DFT results

Task: estimate the r2SCAN+rVV10 result for B on the Cd site in Mg₃CdTe₄ (P4̄3m) (an ordered alloy) (remark: this charge state isn't settled).
Answer: closest boron–tellurium distance, charge state 0 2.45 Å and distance of the B atom from the lattice site, charge 0 0.02 Å

Q: What does rev-vdW-DF2 give for the reaction BH3* → BH2* + H* on Mo(110) precovered with 2.3 acac per nm² (1.75 nm² cell, acac: acetylacetonate) (remark: the layer has a lower arrangement that the search missed; the barrier may be too high, as the path starts above the reactants' lowest state)?
A: The B-H bond length in the transition state (breaking bond) is 1.78 Å, the ν_imag of the transition state (magnitude, slab frozen) is 573 cm-1, the q_Bader(ads) at the TS is -0.91 e and the ZPE correction to the forward barrier is -0.09 eV.

Task: estimate the r2SCAN meta-GGA result for an O atom (bonded to 3 Ga; 2.84 Å from the defect) at an O vacancy holding one H (charge +1; as H on metal; the missing O was bonded to 3 Ga; nearest metals Ga at 1.8 Å, Ga at 2.2 Å, Ga at 2.3 Å, Ga at 3.1 Å and Ga at 3.6 Å) in glassy Ga₂O₃ (remark: not checked against measurements; a learned potential made the glass; without the cell's charged background, about 0.2 eV higher per unit of positive charge; with the core hole its sign may differ).
Answer: initial-state O 1s binding energy relative to the average for oxygen in the defect-free film 0.83 eV and O 1s binding energy shift in the initial-state approximation, relative to the same atom without the defect 0.18 eV

Q: What does PBEsol on r2SCAN geometries give for Cu on the Al site in ScAl (Pm3̄m) (rich limits set by the pure elements or spontaneous vacancies, ignoring other compounds) (remark: not checked against measurements)?
A: The solution energy of Cu under Sc-rich conditions, relative to bulk Cu is -0.50 eV and the solution energy of Cu under Al-rich conditions, relative to bulk Cu is 0.44 eV.

Q: What does HSE06 on r2SCAN geometries give for a Zn atom (bonded to 4 O; to 3 O without the defect; 2.37 Å from the defect) at an O vacancy (charge +2; the missing O was bonded to 4 Zn; nearest metals Zn at 2.1 Å, Zn at 2.4 Å, Zn at 2.6 Å, Zn at 3.0 Å and Ga at 3.2 Å) in amorphous gallium-zinc oxide (1:5 Ga:Zn) (remark: such values missed their lab check; a learned potential made the glass; includes a lasting rearrangement of the glass)?
A: The zinc-67 quadrupolar coupling C_Q is 23.2 MHz.

Q: What does r2SCAN ΔSCF on HSE06 geometries give for an O atom (bonded to 1 Si at 1.62 Å and 1 Hf at 1.96 Å with an angle of 141°; 3.8 Å from the defect's centre; 0.7 Å into the amorphous SiO2 from the interface) at interstitial O (charge -2; 1.1 Å into the amorphous HfO2 from the interface) in a stack of amorphous HfO₂ on an amorphous SiO₂ substrate (remark: atoms' shifts narrowly missed their lab check; one small model of the interface; includes this model's interface dipole)?
A: The O 1s XPS peak shift toward higher binding energy from the average position inside the amorphous HfO₂ before the defect is introduced is 0.20 eV.

Task: estimate the r2SCAN+rVV10 result for aniline adsorbed on 4H-SiC(000-1), with one H on each top C atom (coverage 1.02 per nm², intact) (remark: not checked against measurements).
Answer: adsorption energy E_ads (negative = exothermic) -0.51 eV

Q: What does r2SCAN+rVV10 give for the removal of one surface atom as WOCl4(g) on W(110), with half a layer of O in threefold hollows (2×1), after adsorbing 7.1 Cl per nm² (1.13 nm² cell) (remark: not checked against measurements; a rebuilt layer, which a real surface needn't reach; an upper bound)?
A: The ΔE_rem (minimum over sites found, any ligands supplied by the surface) is 6.00 eV.

Q: What does r2SCAN meta-GGA give for Mo₃Si (Pm3̄n) (remark: not checked against measurements)?
A: The bulk Sharvin conductance per unit area in the [110] direction at 300 K is 0.781 ×10¹⁵ S/m².

Q: What does r2SCAN+rVV10 with PBEsol's Born charges and ε∞ give for layered perovskite Sr₄Ti₃O₁₀ (Ruddlesden-Popper type) with Ba occupying 2 of the Sr sites in every 2 formula units (lowest arrangement found, stress-free, space group Cm, the ideal Ruddlesden-Popper cell's axes a ≤ b, single domain at 0 K and fixed strain) (remark: this method missed its lab check; a very soft mode makes the permittivity uncertain along one axis; functionals disagree over twofold along one direction; functionals disagree on whether it's polar; the cell is polar, so this may be a frozen ferroelectric's response)?
A: The mean zero-frequency dielectric permittivity ε(0) is 550, the total (electronic + ionic) dielectric constant along a is 800, the static dielectric tensor component ε_bb is 800 and the zero-frequency relative permittivity for E ∥ c is 42.4.

Task: estimate the HSE06 on r2SCAN geometries result for hexagonal AlN (P63mc) with Bi substituting for 2.78% of the N atoms (1.3×10²¹ cm⁻³) (periodic array of neutral dopants, at the undoped r2SCAN lattice, no spin-orbit coupling) (remark: not checked against measurements).
Answer: calculated mean energy of the lowest Bi p level in the gap (above the valence band edge) 1.89 eV, calculated bottom of the lowest Bi p level in the gap (above the valence band edge) 1.83 eV, calculated top of the lowest Bi p level in the gap (above the valence band edge) 1.94 eV, filling of the lowest Bi p level in the gap 100 % and share on Bi of the lowest Bi p level in the gap 46 %

Task: estimate the rev-vdW-DF2//r2SCAN+rVV10 result for the reaction CBr4(g) → CBr3* + Br* (dissociative adsorption; CBr3 goes to the P atom and Br to the In atom) at two bonded surface atoms (bare In and bare P) on bare InP(110) (1.47 nm² cell) (remark: not checked against measurements).
Answer: adsorption energy prior to reaction, negative for binding -0.66 eV and E_rxn (product vs. separated reactants) -2.42 eV

Task: estimate the ωB97M-V/SMD//B3LYP-D4 result for the aqueous scission of the silicon–nitrogen bond in SiF₃-N(CH₃)SiH₃ (a molecular model for SiCN) by HF in the presence of H₃O⁺ (3 further explicit waters, etchant at 1 mol/L, its parts already together, associative path) (remark: this method missed its lab check; rough, as its top isn't a saddle; ωB97M-V's Si-N barriers are far below those from measured etch rates).
Answer: in vacuo electronic energy contribution to the free energy of activation at 25 °C 27.4 kJ mol⁻¹, continuum solvation component of the Gibbs free energy barrier at 25 °C 49.9 kJ mol⁻¹, ZPE part of the Gibbs barrier (25 °C) -14.1 kJ mol⁻¹, thermal contribution to the activation enthalpy (excluding zero-point energy) at 25 °C 8.3 kJ mol⁻¹ and entropy correction (-TΔS) to the Gibbs activation energy at 25 °C -19.9 kJ mol⁻¹

Q: What does HSE06 hybrid DFT give for Mn on the Ti site in anatase (TiO₂) (net spin 4 μB at charge -1 and 5 μB at charge -2) (remark: the carrier changes its orbital on the way; the host also self-traps holes; from an extrapolated curve; such barriers missed their lab check, and real ones can be far lower)?
A: The classical hole capture barrier at charge -2 from the configuration coordinate diagram is 0.35 eV and the nonradiative hole capture barrier in the Marcus approximation, charge state -2 before capture is 0.68 eV.

Q: What does HISS + one-dimensional multiphonon theory with HSE06 coupling give for Zn on the Zr site in m-ZrO₂ (net spin 2 μB at charge +2 and 1 μB at charge +1) (remark: the same atoms are lower as another defect; one charge is never the lowest (negative U); the host also self-traps holes; such values missed their lab check badly, and real capture can be far faster)?
A: The direct multiphonon hole capture cross-section at 300 K, charge state +1 is 1.4e-16 cm².

Q: What does transition-state theory with Eckart tunneling on ωB97M-V//ωB97X-D3(BJ) give for the exchange reaction BBr₂CH₃(g) + Al(CH₃)₃(g) → BBr(CH₃)₂(g) + Al(CH₃)₂Br(g) (remark: not checked against measurements; overstated, as the saddle lies below the reactants)?
A: The log10 of the ratio of reaction rate to collision rate at 100 °C in the high-pressure limit is -5.2, the log10 of the ratio of reaction rate to collision rate at 200 °C in the high-pressure limit is -5.4, the log10 of the ratio of reaction rate to collision rate at 300 °C in the high-pressure limit is -5.4 and the log10 of the ratio of reaction rate to collision rate at 400 °C in the high-pressure limit is -5.4.